DFT results

## dissociation step O2(a) → 2 O(a) over Ir(111) with a Cp ligand density of 1.9 nm⁻², 1.61 nm² cell
harmonic transition-state theory on RPBE//rev-vdW-DF2 results
remark: an adsorbed state may be short-lived; the layer has a lower arrangement that the search missed
200 °C forward rate constant, log10(k/s⁻¹): 12.5
300 °C forward rate constant, log10(k/s⁻¹): 12.6
400 °C forward rate constant, log10(k/s⁻¹): 12.7

## reaction Rh(MeCp)(chd)* → Rh(chd)* + (MeCp)* on Rh(211) precovered with 11.2 H per nm², 1.78 nm² cell, chd: 1,3-cyclohexadiene
harmonic transition-state theory on r2SCAN+rVV10//rev-vdW-DF2 results
remark: the same calculation in rev-vdW-DF2 missed its lab check on clean surfaces' barriers; an adsorbate's ring lies on the surface, and has nearly left its metal; the slab's lower magnetic state isn't used; may be too fast, as any rise to the separated fragments isn't counted
200 °C forward rate constant, log10(k/s⁻¹): 9.8
300 °C forward rate constant, log10(k/s⁻¹): 10.4
400 °C forward rate constant, log10(k/s⁻¹): 10.8

## CH3CH2OH* dissociation to CH3CH2O* + H* on CH3/Ru(0001) with 5.9 CH3 species/nm², 1.02 nm² cell
harmonic transition-state theory on r2SCAN+rVV10//rev-vdW-DF2 results
remark: the same calculation in rev-vdW-DF2 missed its lab check on clean surfaces' barriers
200 °C forward rate constant, log10(k/s⁻¹): 6.8
300 °C forward rate constant, log10(k/s⁻¹): 7.8
400 °C forward rate constant, log10(k/s⁻¹): 8.6
lg(k_rev/s⁻¹) at 300 °C, site-normalised, unit coverages: 1.4

## reaction Mo(PhEt)2* → Mo(PhEt)* + PhEt* on Mo(321) precovered with 0.6 PhEt per nm², 1.67 nm² cell, PhEt: ethylbenzene
harmonic transition-state theory on RPBE//rev-vdW-DF2 results
remark: an adsorbate's ring lies on the surface, and has nearly left its metal; may be too fast, as any rise to the separated fragments isn't counted
200 °C forward rate constant, log10(k/s⁻¹): 7.6
300 °C forward rate constant, log10(k/s⁻¹): 8.6
400 °C forward rate constant, log10(k/s⁻¹): 9.3